Computed values

When CH3/Ir(211) (methylcyclopentadienyl precoverage 1.6 nm⁻²) (1.82 nm² surface supercell) is calculated with rev-vdW-DF2 (remark: this method missed its lab check on clean surfaces; the clean surface's cell may differ in width), the adsorption energy difference from the bare surface (positive if weaker) is 0.11 eV.

When CH3CH2O adsorbed on Rh(111) precovered with 1.9 (MeCp) per nm² (1.57 nm² cell) is calculated with optB88-vdW//rev-vdW-DF2 (remark: the same calculation in rev-vdW-DF2 missed its lab check on clean surfaces; the clean surface's cell may differ in width), the adsorption energy difference from the bare surface (positive if weaker) is 0.13 eV.

When atomic Co adsorbed on Co/Si-terminated CoSi(100) precovered with 15.4 Si per nm² (1.56 nm² surface supercell) is calculated with r2SCAN+rVV10//rev-vdW-DF2 (remark: the same calculation in rev-vdW-DF2 missed its lab check on clean surfaces; the surface itself rearranges; the energy of spin polarization is rev-vdW-DF2's; the layer is metastable; the slab's lower magnetic state isn't used; the clean surface's cell may differ in width), the adsorption energy difference from the bare surface (positive if weaker) is -2.30 eV.

When Mo(C6H6)2 adsorbed on Mo(321) precovered with 6.6 CO per nm² (1.67 nm² cell) is calculated with rev-vdW-DF2 (remark: this method missed its lab check on clean surfaces; a bond is so stretched that an adsorbate may be little more than its pieces; an adsorbate's ring lies on the surface, and has nearly left its metal), the adsorption energy difference from the bare surface (positive if weaker) is 1.66 eV.

We ran rev-vdW-DF2 on NbI5 adsorbed on Si-terminated NbSi2(10-12) precovered with 5.2 I per nm² (1.53 nm² cell) (remark: this method missed its lab check on clean surfaces; it may split as it lands; an adsorbed state may be short-lived; it binds differently on the clean surface) and found that its adsorption energy difference from the bare surface (positive if weaker) is 2.46 eV.

When RuCl2(CO)3 adsorbed on Ru(0001) with a precoverage of 7.9 NH nm⁻² (1.02 nm² surface supercell) is calculated with optB88-vdW//rev-vdW-DF2 (remark: the same calculation in rev-vdW-DF2 missed its lab check on clean surfaces; the layer rearranges into a higher form than its reference, and a lower one may exist; an adsorbed state may be short-lived; it may split as it lands), the adsorption energy difference from the bare surface (positive if weaker) is 1.41 eV.

When SiH2I2 adsorbed on Si-terminated CoSi2(111) precovered with 2.7 Me-amd per nm² (1.49 nm² cell, Me-amd: N,N'-dimethylacetamidinate) is calculated with r2SCAN+rVV10//rev-vdW-DF2 (remark: the same calculation in rev-vdW-DF2 missed its lab check on clean surfaces; the layer has a lower arrangement that the search missed; the clean surface's cell may differ in width), the adsorption energy difference from the bare surface (positive if weaker) is -0.18 eV.

When cyclo[C(CHCH3)CHCHCHCH] adsorbed on Ru/Si-terminated CsCl-type RuSi(110) precovered with 12.3 Si per nm² (0.97 nm² cell) is calculated with r2SCAN+rVV10//rev-vdW-DF2 (remark: the same calculation in rev-vdW-DF2 missed its lab check on clean surfaces; the clean surface was searched harder than the layer), the adsorption energy difference from the bare surface (positive if weaker) is 0.05 eV.

When Si2H6 adsorbed on Si-terminated tetragonal WSi2(112) precovered with 12.9 O per nm² (1.24 nm² cell) is calculated with r2SCAN+rVV10//rev-vdW-DF2 (remark: the same calculation in rev-vdW-DF2 missed its lab check on clean surfaces; the surface itself rearranges; may include a further rebuilding of the surface; it binds differently on the clean surface), the adsorption energy difference from the bare surface (positive if weaker) is -0.28 eV.

When SiH3N(CH3)2 adsorbed on Si-terminated TaSi2(10-12) precovered with 7.9 CH3O per nm² (1.53 nm² cell) is calculated with rev-vdW-DF2 (remark: this method missed its lab check on clean surfaces; the surface itself rearranges; the layer rearranges into a lower form than its reference; an adsorbed state may be short-lived; it may split as it lands; the layer has a lower arrangement that the search missed; the search may have missed a lower arrangement of the layer; may include a further rebuilding of the surface; it binds differently on the clean surface), the adsorption energy difference from the bare surface (positive if weaker) is 1.31 eV.

When SiHCl3 adsorbed on Si-terminated C54-TiSi2(111) precovered with 3.7 N(CH3)2 per nm² (1.36 nm² cell) is calculated with r2SCAN+rVV10//rev-vdW-DF2 (remark: the same calculation in rev-vdW-DF2 missed its lab check on clean surfaces; a pose with a barely broken bond is lower; an adsorbed state may be short-lived), the adsorption energy difference from the bare surface (positive if weaker) is -0.03 eV.

We ran RPBE//rev-vdW-DF2 on AlH(CH3)2 adsorbed on Al/Ni-terminated NiAl(110) precovered with 3.0 (EtCp) per nm² (1.64 nm² surface supercell) (remark: the same calculation in rev-vdW-DF2 missed its lab check on clean surfaces; the clean surface's cell may differ in width) and found that its adsorption energy difference from the bare surface (positive if weaker) is 0.63 eV.

When Al(CH3)2Cl adsorbed on Al-terminated RuAl(100) precovered with 2.5 Me-amd per nm² (1.61 nm² cell, Me-amd: N,N'-dimethylacetamidinate) is calculated with RPBE//rev-vdW-DF2 (remark: the same calculation in rev-vdW-DF2 missed its lab check on clean surfaces; the clean surface's cell may differ in width), the adsorption energy difference from the bare surface (positive if weaker) is 1.52 eV.

We ran r2SCAN+rVV10//rev-vdW-DF2 on MoO2Br2 adsorbed on Si-terminated tetragonal MoSi2(112) precovered with 4.0 N(CH3)2 per nm² (1.24 nm² cell) (remark: the same calculation in rev-vdW-DF2 missed its lab check on clean surfaces; the surface itself rearranges; an adsorbed state may be short-lived) and found that its adsorption energy difference from the bare surface (positive if weaker) is 0.14 eV.

We ran rev-vdW-DF2 on Ni(CH2CHCH2)2 adsorbed on Si-terminated NiSi2(111) precovered with 7.8 Cl per nm² (1.15 nm² cell) (remark: this method missed its lab check on clean surfaces; it may split as it lands; it binds differently on the clean surface) and found that its adsorption energy difference from the bare surface (positive if weaker) is 2.31 eV.